B2GP-PLYP-D3(BJ)//ωB97X-D3(BJ) predicts that the dissociation of gaseous PCl2(NCO) into PCl2 and NCO (remark: not checked against measurements) has a bond cleavage energy at 0 K of 3.64 eV.

HSE06 on r²SCAN+rVV10 geometries predicts that monolayer SnSe (SnS type) (at +4% strain along the zigzag axis with the other axis held, in a form with no polar shift, on the polar form's lattice) (remark: not checked against measurements) has a relative energy E_rel with the polar configuration as reference of 79.71 meV per 4-atom cell.

ωB97M-V//ωB97X-D3(BJ) predicts that the gas-phase dissociative ionization e⁻ + InMe(nBu) → In(nBu) + CH3⁺ + 2 e⁻ (remark: not checked against measurements) has a thermodynamic threshold energy at 0 K of 10.91 eV.

HSE06 predicts that Mo on Dy's site in Dy2O3 (Ia-3) (on the 8a site with 6 O neighbours at a mean 2.28 Å) has a nearest-neighbour distance dNN of Mo (neighbour: O), charge 0 of 2.17 angstrom and a molybdenum displacement from the lattice site in the 0 charge state of 0.00 angstrom.

r²SCAN+rVV10 predicts that Ga adatom on free-standing graphene with a hexavacancy (one six-membered ring missing) whose 6 rim atoms are replaced by O (remark: this method missed its lab check) has an E_sheet + E_free atom − E_sheet+atom at the most stable site of 1.03 eV, an energy at the most stable site relative to bulk Ga of 2.00 eV and an energy relative to an adatom on the pristine sheet at its deepest site of -0.05 eV.

LAK on r²SCAN geometries predicts that an O atom (bonded to 1 In and 2 Ga; 2.94 Å from the defect) at an O vacancy holding one H (charge +1; as H on metal; the missing O was bonded to 2 Ga and 1 Zn; nearest metals Ga at 1.7 Å, Ga at 1.8 Å, Zn at 3.4 Å, Ga at 3.9 Å and In at 3.9 Å) in underdense amorphous InGaZnO4 of density 5.24 g/cm³ (remark: such values missed their lab check; a learned potential made the glass) has a nuclear quadrupole coupling constant C_Q of ¹⁷O of 4.36 MHz.

rev-vdW-DF2 with HSE06 band edges gives chlorine at an interstitial site in rutile SnO2 (chemical potentials referenced to the elemental phases) (remark: a lower state may be missing; not checked against measurements) a defect formation enthalpy with the Fermi energy at midgap of 4.24 eV and a stable charge state q at midgap EF of 1 e.

harmonic transition-state theory on rev-vdW-DF2 gives the reaction NHCH2CH2N* → NCH2CH2N* + H* on Al/Ni-terminated NiAl(110) (remark: this method missed its lab check on barriers) a log10 of the rate constant of the forward reaction in s⁻¹ at 200 °C of 4.4, a log10 of the rate constant of the forward reaction in s⁻¹ at 300 °C of 5.9, a log10 of the rate constant of the forward reaction in s⁻¹ at 400 °C of 7.1 and a 300 °C reverse rate constant per site at unit coverages, log10(k/s⁻¹) of 4.2.